At the r2SCAN level, K2Li2SnTe4 (C222) shows a formation energy from the elements of -0.9 eV/atom. At the MS1 level, L12 VRh3 (-2.4% uniaxial strain along [001]) shows an electronic density of states near the Fermi level (within about 0.2 eV) of 0.482 states/eV per atom, a ⟨v_F⟩ of 5.292 10⁵ m/s, a strain energy E_s of 8.678 meV atom⁻¹ and a σ (uniaxial, tension positive) of -7.951 GPa. At the PBEsol level, BaMgCu (P4/nmm, #129) shows a lowest optical phonon frequency at Γ (imaginary shown as negative) of 49.06 cm-1, a phonon-limited basal-plane resistivity at room temperature of 21.99 μΩ cm, a λ_e-ph of 0.439 and an electronic mean free path at room temperature of 5.977 nm. According to r2SCAN, Cs2PbZn2Se4 (C2/m, #12) (on the lattice of Cs2PbZn2S4) (remark: without LO-TO splitting) has an ω_max(Γ) of 248 cm-1.